DFT results

Within HSE06, interstitial O near the interface of orthorhombic Hf0.5Zr0.5O2(100) on amorphous SiO2 (0.4 Å into the orthorhombic Hf0.5Zr0.5O2 from interface 2, bonded to 1 Hf + 1 Si + 1 Zr at charge +2, bonded to 1 Hf + 1 Si + 1 Zr at charge -2) (remark: one site in one model; the defect moves or rebonds away from this site; this method missed its lab check) is found to have an A<sub>iso</sub>(17O) of the atom with the highest spin population, q = -1 of -109.2 MHz.